DFT results

[PBE] calcite-type GaBO3 [R-3c], Si_B defect, 1 of 8 replaced (remark: doubtful: it includes the strain energy of another functional's geometry): substitution energy = 2.58 eV
[MACE-MPA-0 (machine-learned potential)] NiFeB [Fmmm], (110) slab, d_slab = 3.6 Å: surface energy = 2.37 J/m2
[WC] CdMnBrCl3, sheet (remark: doubtful): electron affinity = 4.20 eV
[EAM (force field)] Cu [Fm-3m]: longitudinal speed of sound in a polycrystal = 4.774 km/s, transverse speed of sound in a polycrystal = 2.332 km/s, elastic Debye temperature = 342.4 K [measured: longitudinal speed of sound = 5.01 km/s (298 K), transverse speed of sound = 2.26 km/s (polycrystal, 293 K), Debye temperature = 343 K (calorimetric, low temperature)]